First-principles data

formula  symmetry  functional  remark  γ_surf [J/m^2]
(0001) Ti2Te2S surface  R-3m  r²SCAN+rVV10  -  0.18
(0001) KNbS2 surface  P63/mmc  DFT-r2SCAN  may be polar  1.17